| compound | space group | case | method | remark | me* [mₑ] | observed |
|---|---|---|---|---|---|---|
| HfZrTi2O8 | C2/m | +1% biaxial strain in the (100) plane | PBEsol | doubtful | 0.96 | - |
| hexagonal SrHfSi3O9 | P-6c2, hexagonal | - | PBEsol | - | 0.49 | - |
| trigonal lanthanum yttrium oxide (LaYO3) | P3m1, trigonal | +1.5% axial strain in the [0001] direction | PBE | - | 1.02 | - |
| GaNbO4 | Pmc21 | - | PBE | - | 0.92 | - |
| monoclinic CsGeBrI2 | Cm, monoclinic | - | PBE | - | 0.32 | - |
| orthorhombic tantalum niobium nitride (TaNb3N4) | Pmm2, orthorhombic | +1.5% axial strain in the [010] direction | PBE | doubtful | 0.50 | - |
| tetragonal rubidium lead tin chloride (Rb2PbSnCl6) | P4/mmm, tetragonal | - | PBE | - | 0.25 | - |
| NaAg7O4 | R-3m | on the lattice of CuAg7O4 | mBJ | - | 0.71 | - |
| CuTaO3 | R-3c | - | PBEsol | - | 0.57 | - |
| monoclinic GeZrO4 | Pc, monoclinic | - | RPBE | - | 0.97 | - |
| α-tungsten trioxide | P4/nmm, tetragonal | +1.5% (001) biaxial strain, out-of-plane dimension fixed | LDA | doubtful | 0.24 | unstrained WO3 (P21/c): electron mass 0.9 m_e (298 K, approximate value) |
| monoclinic scandium indium nitride (Sc3InN4) | C2/m, monoclinic | -3% (001) biaxial strain | PBE | - | 0.41 | - |
| trigonal tin titanium sulfide (SnTiS4) | P-3m1, trigonal | - | AM05 | doubtful: the gap is so narrow that the bands may be inverted | 0.63 | - |
| trigonal In4Se3S | P3m1, trigonal | - | LDA | - | 0.06 | - |
| elpasolite Rb2NaAlF6 | Fm-3m | - | PBE+D3(BJ) | - | 0.49 | - |
| rhombohedral arsenic triiodide (AsI3) | R-3, rhombohedral | under 1 GPa | r²SCAN | - | 0.50 | - |
| InAlO3 | R-3c | - | PBEsol | - | 0.28 | - |
| trigonal K2Sr2Si2O7 | P-3, trigonal | - | PBE | - | 0.51 | - |
| rhombohedral gallium aluminum antimonide (GaAl4Sb5) | R3m, rhombohedral | - | LDA | - | 0.08 | - |
| TiSiO4 | Cmmm | - | PBE | - | 0.85 | - |
| Al2B4N5P | P3m1 | - | rev-vdW-DF2 | doubtful: the gap is so narrow that the bands may be inverted | 0.19 | - |
| orthorhombic Ga2SiO5 | Pnnm, orthorhombic | - | r2SCAN+D3(BJ) | - | 0.36 | - |
| tetragonal strontium zirconium tin oxide (Sr2ZrSnO6) | I4/m, tetragonal | - | PBEsol | - | 0.51 | - |
| rhodochrosite (MnCO3) | R-3c | -1.5% biaxial strain in the (10-10) plane, other dimensions held | r²SCAN | - | 1.30 | - |
| cubic cesium tin lead bromide (Cs4SnPb3Br12) | Im-3m, cubic | - | PBEsol | - | 0.17 | - |
| orthorhombic cesium niobate (CsNbO3) | Amm2, orthorhombic | - | r²SCAN | doubtful | 1.45 | - |
| CuBS2 | I-42d | -2.4% biaxial strain in the (001) plane | PBEsol | doubtful | 0.46 | - |
| orthorhombic SnSi2O6 | C222, orthorhombic | - | PBE | - | 0.63 | - |
| rhombohedral lead mercury selenide (Pb3HgSe4) | R-3m, rhombohedral | - | PBE | - | 0.20 | - |
| orthorhombic Hf2S3Te | Ima2, orthorhombic | - | r²SCAN | doubtful: the gap is so narrow that the bands may be inverted | 0.47 | - |
| orthorhombic tungsten molybdenum sulfide (WMo3S8) | Pmm2, orthorhombic | +1% (010) biaxial strain | PBE+D3(BJ) | doubtful | 0.72 | - |
| trigonal zinc cadmium selenide (ZnCdSe2) | P3m1, trigonal | - | LDA+U | - | 0.08 | - |